crystal; symmetry; method; density of states within about 0.2 eV of the Fermi level [states/eV per atom]
CaPtGeH; P4/nmm; BEEF-vdW; 0.389